Simulation summary

At the PBEsol on HSE06 geometries level, a pair made of Zn replacing In and N replacing O in bixbyite indium oxide (Ia3̄) (charge +3, spin 1/2, on the In site with 6 O at a mean 2.19 Å, about C1 symmetry, nucleus: In with 6 O at 2.11 to 2.36 Å, 3.43 Å from the atom with the most spin) (remark: the isotropic part lacks core polarization) shows a Fermi contact hyperfine parameter a of ¹¹⁵In of 72.3 MHz and an axial component of the ¹¹⁵In hyperfine tensor, (A∥ − a_iso)/2 of 4.55 MHz.